Simulation summary

| Crystal | Case | Functional | Remark | Result |
|---|---|---|---|---|
| the aqueous cleavage of the Si-N bond of Si(NH2)2F-N(SiH3)2 (a cluster model of silicon nitride) by H3PO4 with H3O⁺ | 3 further explicit waters, etchant at 1 mol/L, its parts already together, associative path | PBE0-D3(BJ)/SMD//B3LYP-D4 | this method missed its lab check; the change with temperature is unreliable; probably overstates the barrier, as another protonated group would leave first; ωB97M-V's Si-N barriers are far below those from measured etch rates | lg(k/s⁻¹) per bond from Eyring theory at 80 °C and c(preassociated etchant) = 1 mol/L 9.0; lg(k/s⁻¹) per bond from Eyring theory at 160 °C and c(preassociated etchant) = 1 mol/L 9.4 |
| HF/HCl cleavage of the Si-O bond in Si(OH)F2-OH in water | 3 extra explicit H2O, [preassociated etchant] = 1 M, associative mechanism | DLPNO-CCSD(T)/CBS//B3LYP-D4 plus ωB97M-V/SMD solvation | this method missed its lab check; the change with temperature is unreliable | lg(k/s⁻¹) per bond from Eyring theory at 80 °C and c(preassociated etchant) = 1 mol/L 5.0 |
| the aqueous cleavage of the Si-O bond of Si(OH)2F-OSi(OH)3 (a cluster model of SiO2) by HF2⁻ | no further explicit waters, etchant at 1 mol/L, associative path | DLPNO-CCSD(T)/CBS//B3LYP-D4 plus ωB97M-V/SMD solvation | this method missed its lab check; the change with temperature is unreliable; with so few waters the barrier may be far off | log10(k_Eyring/s⁻¹) per bond at 80 °C with 1 mol/L etchant 7.1 |
| the aqueous cleavage of the In-N bond of In(NH2)2(NH3)-NHIn(NH2)2(NH3) (a cluster model of InN) by HF with H3O⁺ | 3 further explicit waters, etchant at 1 mol/L, its parts already together, a path on which the metal first binds the new group | LC-ωPBE-D3(BJ)/SMD//B3LYP-D4 | this method missed its lab check; the change with temperature is unreliable; the metal has fewer neighbors than in many solids, so may react far more easily than its film; the metal may hold too few waters; ωB97M-V's barriers on metals are below measured ones; forms with a further bridge, which can be much lower, were left out | lg(k/s⁻¹) per bond from Eyring theory at 80 °C and c(preassociated etchant) = 1 mol/L -0.1 |
| peracetic acid/HF-mediated oxidation of the Ge-Ge bond of Ge(GeH3)3-GeH3 (cluster model for Ge) in water | 3 extra waters included explicitly, relative to the preassociated etchant at 1 M, single-step oxidation path | ωB97M-V/C-PCM//B3LYP-D4 | this method missed its lab check; the change with temperature is unreliable; B3LYP-D4 and ωB97M-V disagree, so the saddle may be misplaced; probably too high, as this functional overestimates saddles with a long O-O bond; ωB97M-V's barriers for Ge and SiGe are far above those from measured etch rates | lg(k/s⁻¹) per bond from Eyring theory at 80 °C and c(preassociated etchant) = 1 mol/L -12.6 |
| cleavage of the Si–H bond in the Si(GeH3)F2–H cluster model of SiGe by HF2⁻ in aqueous solution | 3 additional explicit water molecules, 1 M etchant, associative mechanism | r²SCAN-D4/SMD//B3LYP-D4 | this method missed its lab check; the change with temperature is unreliable | log10(k_Eyring/s⁻¹) per bond at 80 °C with 1 mol/L etchant 8.5 |
| aqueous cleavage of the As-O bond of As(OH)2-OAs(OH)2 (a cluster model of the native oxide of a III-V compound of As) by OH⁻ | 3 additional explicit water molecules, 1 M etchant, associative mechanism | PBE0-D3(BJ)/SMD//B3LYP-D4 | this method missed its lab check; the change with temperature is unreliable | log10(k_Eyring/s⁻¹) per bond at 80 °C with 1 mol/L etchant 5.2 |
| cleavage of the Ge–Ge bond in the Ge cluster model GeH(GeH3)2-GeH3 by aqueous NH2O⁻ | microsolvated by 3 additional H2O, c(etchant) = 1 mol/L, direct path without an adduct | r²SCAN-D4/SMD//B3LYP-D4 | this method missed its lab check; the change with temperature is unreliable; ωB97M-V's barriers for Ge and SiGe are far above those from measured etch rates | log10(k_Eyring/s⁻¹) per bond at 80 °C with 1 mol/L etchant -6.1 |
| Si–Ge bond oxidation in SiH2(GeH3)-GeH3 (SiGe cluster model) by aqueous H2O2 | 1 additional explicit water molecule(s), etchant 1 mol/L, single-step oxidation | ωB97M-V/C-PCM//B3LYP-D4 | this method missed its lab check; the change with temperature is unreliable; ωB97M-V's barriers for Ge and SiGe are far above those from measured etch rates | log10(k_Eyring/s⁻¹) per bond at 80 °C with 1 mol/L etchant -10.4 |
| H3PO4 attack on an In(OH)2(H2O)-NH2 cluster representing InN with In–N bond rupture in aqueous medium | explicit solvation by 3 further H2O, 1 mol dm⁻³ etchant, mechanism in which the metal first coordinates the new ligand | ωB97M-V/C-PCM//B3LYP-D4 | this method missed its lab check; the change with temperature is unreliable; the metal has fewer neighbors than in many solids, so may react far more easily than its film; the metal may hold too few waters; ωB97M-V's barriers on metals are below measured ones | log10(k_Eyring/s⁻¹) per bond at 80 °C with 1 mol/L etchant 4.8; log10(k_Eyring/s⁻¹) per bond at 160 °C with 1 mol/L etchant 6.5 |
| the aqueous cleavage of the Ge-N bond of Ge(OH)3-NHGeH3 (a cluster model of germanium oxynitride) by H2O2 (keeping its O-O bond) | 3 further explicit waters, etchant at 1 mol/L, associative path | r²SCAN-D4/SMD//B3LYP-D4 | this method missed its lab check; the change with temperature is unreliable | log10(k_Eyring/s⁻¹) per bond at 80 °C with 1 mol/L etchant 6.3 |
| the aqueous cleavage of the Si-O bond of Si(CH2Cl)(CH3)2-OSiH3 (a cluster model of a silylated oxide or low-k film) by OH⁻ | 3 further explicit waters, etchant at 1 mol/L, associative path | LC-ωPBE-D3(BJ)/SMD//B3LYP-D4 | this method missed its lab check; the change with temperature is unreliable | log10(k_Eyring/s⁻¹) per bond at 80 °C with 1 mol/L etchant 0.3 |
| aqueous cleavage of the Hf-O bond of Hf(OH)3-OZr(OH)3 (a cluster model of doped or mixed HfO2) by acid hydrolysis with H3O⁺ | with 3 extra water molecules treated explicitly, 1 mol L⁻¹ etchant, via hydrolysis | LC-ωPBE-D3(BJ)/SMD//B3LYP-D4 | this method missed its lab check; the change with temperature is unreliable; a lower path may exist; the metal has fewer neighbors than in many solids, so may react far more easily than its film; the metal may hold too few waters; ωB97M-V's barriers on metals are below measured ones; forms with a further bridge, which can be much lower, were left out | log10(k_Eyring/s⁻¹) per bond at 80 °C with 1 mol/L etchant 2.9; log10(k_Eyring/s⁻¹) per bond at 160 °C with 1 mol/L etchant 4.4 |
| the aqueous cleavage of the Si-N bond of Si(NH2)2(OH)-NH2 (a cluster model of silicon nitride) by water (helped by NH3) | 3 further explicit waters, etchant at 1 mol/L, direct path with no adduct | DLPNO-CCSD(T)/CBS//B3LYP-D4 plus ωB97M-V/SMD solvation | this method missed its lab check; the change with temperature is unreliable; ωB97M-V's Si-N barriers are far below those from measured etch rates | log10(k_Eyring/s⁻¹) per bond at 80 °C with 1 mol/L etchant 1.7 |
| HF2⁻/NH4⁺ etching of the Ge-H bond of the Ge(SiH3)3-H cluster (model for SiGe) in water | 1 M pre-complexed etchant, +3 explicit H2O, direct reaction, no adduct formed | ωB97M-V/C-PCM//B3LYP-D4 | this method missed its lab check; the change with temperature is unreliable; ωB97M-V's barriers for Ge and SiGe are far above those from measured etch rates | lg(k/s⁻¹) per bond from Eyring theory at 80 °C and c(preassociated etchant) = 1 mol/L -9.7 |
| the aqueous cleavage of the Y-O bond of Y(OH)F(H2O)-OY(OH)2(H2O) (a cluster model of Y2O3) by HF2⁻ | 3 further explicit waters, etchant at 1 mol/L, a path on which the metal first binds the new group | ωB97M-V/SMD//B3LYP-D4 | this method missed its lab check; the metal has fewer neighbors than in many solids, so may react far more easily than its film; the metal may hold too few waters; ωB97M-V's barriers on metals are below measured ones; forms with a further bridge, which can be much lower, were left out | log10(k_Eyring/s⁻¹) per bond at 25 °C with 1 mol/L etchant 4.3 |
| Ta-O bond breaking by F⁻(aq) in Ta2O5 modeled as a TaO(OH)2-OTaO(OH)2 cluster | explicit solvation by 4 further H2O, 1 mol dm⁻³ etchant, mechanism in which the metal first coordinates the new ligand | PBE0-D3(BJ)/SMD//B3LYP-D4 | this method missed its lab check; the change with temperature is unreliable; the metal has fewer neighbors than in many solids, so may react far more easily than its film; the metal may hold too few waters; ωB97M-V's barriers on metals are below measured ones; forms with a further bridge, which can be much lower, were left out | log10(k_Eyring/s⁻¹) per bond at 80 °C with 1 mol/L etchant 4.9 |
| Si-H bond breaking of SiH(GeH3)2-H, modeling SiGe, by water with the help of NH3 in aqueous medium | 3 additional explicit water molecules, 1 M etchant, associative mechanism | r²SCAN-D4/SMD//B3LYP-D4 | this method missed its lab check; the change with temperature is unreliable; rough, as its top isn't a saddle | log10(k_Eyring/s⁻¹) per bond at 80 °C with 1 mol/L etchant -2.4 |
| the aqueous oxidation of the Si-H bond of SiH2(SiH3)-H (a cluster model of silicon) by peracetic acid | 3 further explicit waters, etchant at 1 mol/L, one-step oxidation | PBE0-D3(BJ)/SMD//B3LYP-D4 | this method missed its lab check; the change with temperature is unreliable | log10(k_Eyring/s⁻¹) per bond at 80 °C with 1 mol/L etchant -6.8 |
| cleavage of the Si–N bond of the silicon nitride cluster model Si(NH2)2(OH)-NHSiH3 by H3PO4 in aqueous solution | without additional explicit water molecules, etchant 1 mol L⁻¹, associative route | LC-ωPBE-D3(BJ)/SMD//B3LYP-D4 | this method missed its lab check; the change with temperature is unreliable; probably overstates the barrier, as another protonated group would leave first; ωB97M-V's Si-N barriers are far below those from measured etch rates | log10(k_Eyring/s⁻¹) per bond at 80 °C with 1 mol/L etchant 5.9; log10(k_Eyring/s⁻¹) per bond at 160 °C with 1 mol/L etchant 7.4 |
| the aqueous cleavage of the Si-N bond of Si(OPO(OH)2)(OH)2-NHSiH3 (a cluster model of nitride in phosphoric acid) by HF with H3PO4 | 3 further explicit waters, etchant at 1 mol/L, its parts already together, associative path | r²SCAN-D4/SMD//B3LYP-D4 | this method missed its lab check; the change with temperature is unreliable; ωB97M-V's Si-N barriers are far below those from measured etch rates | lg(k/s⁻¹) per bond from Eyring theory at 80 °C and c(preassociated etchant) = 1 mol/L 4.3; lg(k/s⁻¹) per bond from Eyring theory at 160 °C and c(preassociated etchant) = 1 mol/L 5.9 |
| the aqueous cleavage of the Si-N bond of SiF3-N(SiH3)2 (a cluster model of silicon nitride) by H3PO4 with H3O⁺ | 3 further explicit waters, etchant at 1 mol/L, its parts already together, associative path | PBE0-D3(BJ)/SMD//B3LYP-D4 | this method missed its lab check; the change with temperature is unreliable; ωB97M-V's Si-N barriers are far below those from measured etch rates | lg(k/s⁻¹) per bond from Eyring theory at 80 °C and c(preassociated etchant) = 1 mol/L 4.5; lg(k/s⁻¹) per bond from Eyring theory at 160 °C and c(preassociated etchant) = 1 mol/L 4.0 |
| H3PO4 attack on an Al(OH)2(H2O)-NHAl(OH)2(H2O) cluster representing AlN with Al–N bond rupture in aqueous medium | explicit solvation by 3 further H2O, 1 mol dm⁻³ etchant, mechanism in which the metal first coordinates the new ligand | r²SCAN-D4/SMD//B3LYP-D4 | this method missed its lab check; the metal has fewer neighbors than in many solids, so may react far more easily than its film; the metal may hold too few waters; ωB97M-V's barriers on metals are below measured ones; forms with a further bridge, which can be much lower, were left out | log10(k_Eyring/s⁻¹) per bond at 25 °C with 1 mol/L etchant 3.4 |
| the aqueous oxidation of the Si-P bond of SiH2(OH)-PH2 (a cluster model of phosphorus-doped silicon) by H2O2 with HF | 3 further explicit waters, etchant at 1 mol/L, its parts already together, multistep oxidation | r²SCAN-D4/SMD//B3LYP-D4 | this method missed its lab check; the change with temperature is unreliable | lg(k/s⁻¹) per bond from Eyring theory at 80 °C and c(preassociated etchant) = 1 mol/L 4.4 |
| the aqueous cleavage of the Al-N bond of AlF2(H2O)-NHAl(OH)2(H2O) (a cluster model of AlN) by H2O2 (keeping its O-O bond) | 3 further explicit waters, etchant at 1 mol/L, a path on which the metal first binds the new group | r²SCAN-D4/SMD//B3LYP-D4 | this method missed its lab check; the change with temperature is unreliable; the metal has fewer neighbors than in many solids, so may react far more easily than its film; the metal may hold too few waters; ωB97M-V's barriers on metals are below measured ones; forms with a further bridge, which can be much lower, were left out | log10(k_Eyring/s⁻¹) per bond at 80 °C with 1 mol/L etchant 4.3 |
| B–O bond cleavage in B(OH)2-OSi(OH)3 (a borosilicate glass cluster model) by OH⁻ in aqueous solution | 1 extra explicit H2O, 1 M etchant, associative mechanism | ωB97M-V/C-PCM//B3LYP-D4 | this method missed its lab check; the change with temperature is unreliable; with so few waters the barrier may be far off | log10(k_Eyring/s⁻¹) per bond at 80 °C with 1 mol/L etchant 5.3 |
| aqueous reaction in which H2O2 combined with NH3 oxidizes the silicon–silicon bond of Si(SiH3)2F-SiH3 (a molecular model of silicon) | 1 mol dm⁻³ preassociated etchant, 3 further water molecules treated explicitly, oxidation in more than one elementary step | ωB97M-V/C-PCM//B3LYP-D4 | this method missed its lab check; the change with temperature is unreliable | lg(k/s⁻¹) per bond from Eyring theory at 80 °C and c(preassociated etchant) = 1 mol/L 5.7 |
| aqueous cleavage of the Si-O bond of Si(CH3)3-OH (a cluster model of a low-k organosilicate) by OH⁻ | 3 additional explicit water molecules, 1 M etchant, associative mechanism | ωB97M-V/C-PCM//B3LYP-D4 | this method missed its lab check; the change with temperature is unreliable | log10(k_Eyring/s⁻¹) per bond at 80 °C with 1 mol/L etchant 0.2 |
| Zr–O bond cleavage by HF in the zirconium silicate cluster model ZrF3-OSi(OH)3 in aqueous solution | explicit solvation by 3 further H2O, 1 mol dm⁻³ etchant, mechanism in which the metal first coordinates the new ligand | r²SCAN-D4/SMD//B3LYP-D4 | this method missed its lab check; the change with temperature is unreliable; the metal has fewer neighbors than in many solids, so may react far more easily than its film; the metal may hold too few waters; ωB97M-V's barriers on metals are below measured ones; forms with a further bridge, which can be much lower, were left out | log10(k_Eyring/s⁻¹) per bond at 80 °C with 1 mol/L etchant 7.6 |
| Si–N bond-breaking reaction between OH⁻ and a cluster mimicking silicon nitride (SiF3-N(SiH3)2) under aqueous conditions | without additional explicit water molecules, etchant 1 mol L⁻¹, associative route | LC-ωPBE-D3(BJ)/SMD//B3LYP-D4 | this method missed its lab check; the change with temperature is unreliable; with so few waters the barrier may be far off; ωB97M-V's Si-N barriers are far below those from measured etch rates | log10(k_Eyring/s⁻¹) per bond at 80 °C with 1 mol/L etchant -2.9 |
| the aqueous cleavage of the Si-C bond of SiF3-CH2OH (a cluster model of a low-k film, as made or after a plasma) by acid hydrolysis with H3O⁺ | 3 further explicit waters, etchant at 1 mol/L, associative path | PBE0-D3(BJ)/SMD//B3LYP-D4 | this method missed its lab check; the change with temperature is unreliable; probably too high, as the hydronium must stay beside the bond | log10(k_Eyring/s⁻¹) per bond at 80 °C with 1 mol/L etchant -12.8; log10(k_Eyring/s⁻¹) per bond at 160 °C with 1 mol/L etchant -10.1 |
| aqueous cleavage of the Si-C bond of the corner unit Si(OH)-CH2 of the Si4(CH2)6 cage, H-terminated at its other corners (cluster model of SiC), by OH⁻ | 3 additional explicit water molecules, 1 M etchant, associative mechanism | ωB97M-V/C-PCM//B3LYP-D4 | this method missed its lab check; the change with temperature is unreliable | log10(k_Eyring/s⁻¹) per bond at 80 °C with 1 mol/L etchant -6.7 |